Simulation summary

chlorinated monoclinic HfO$_2$($\bar{1}$11) bearing 2.3 terminal Cl/nm² and 6.9 μ-Cl/nm², recoil ejection of HfCl from the surface, kick along the outward surface normal applied to HfCl as a unit, 5 Hf-O and 1 Hf-Cl surface bonds, Hf 2.30 Å beneath the topmost atom, 1.31 nm² supercell, T = 0 K by HSE06 on r2SCAN geometries (remark: not checked against measurements) -> unrelaxed binding energy of HfCl (cost of removal as a neutral unit, all atoms fixed) 19.48 eV
pristine Si(100) in the p(2×2) buckled-dimer reconstruction after an uptake of 3.4 H atoms nm⁻², recoil ejection of H from the surface, outermost H atom with 1 H-Si bond to the surface, recoil along the outward surface normal, 1.18 nm² cell, 0 K by r2SCAN+rVV10 on r2SCAN geometries (remark: the same calculation in r2SCAN missed its lab check on differences between elements' cohesive energies) -> neutral H removal energy at frozen geometry 3.51 eV
(111) surface of copper, initially bare, with 6.1 oxygen atoms added per square nanometer, recoil ejection of CuO from the surface, kick along the outward normal to the group CuO as a whole with ligands that it shared with its neighbours, which has 9 Cu-Cu and 2 O-Cu bonds to the surface and whose Cu lies 1.13 Å below the highest atom, 0.66 nm² cell at 0 K by PBEsol on r2SCAN geometries (remark: the same calculation in r2SCAN missed its lab check on differences between elements' cohesive energies) -> unrelaxed binding energy of CuO (cost of removal as a neutral unit, all atoms fixed) 6.39 eV
bare a-InGaZnO$_4$ modified by 2:1 F-for-O replacement (0.9/nm²), recoil ejection of F from the surface, kick along the outward normal to the F atom, which has 1 F-In and 1 F-Ga bonds to the surface and is outermost, 1.16 nm² cell at 0 K by HSE06 on r2SCAN geometries (remark: not checked against measurements; a learned potential made the glass) -> neutral F removal energy at frozen geometry 5.65 eV
pristine Ge(100) in the p(2×2) buckled-dimer reconstruction after an uptake of 15.6 F atoms nm⁻², recoil ejection of F from the surface, outermost F atom with 1 F-Ge bond to the surface, recoil along the outward surface normal, 1.28 nm² cell, 0 K by HSE06 on r2SCAN geometries (remark: the same calculation in r2SCAN missed its lab check on differences between elements' cohesive energies) -> neutral F removal energy at frozen geometry 4.83 eV
rearranged form of amorphous SiO2 with OH, then modified (added HF: 4.1 per nm²), recoil ejection of H2O from the surface, kick along the outward normal to the group H2O as a whole, which has no covalent bonds to the surface and whose H is outermost, 1.45 nm² cell at 0 K by r2SCAN+rVV10 on r2SCAN geometries (remark: not checked against measurements; a learned potential made the glass) -> unrelaxed binding energy of H$_2$O (cost of removal as a neutral unit, all atoms fixed) 0.87 eV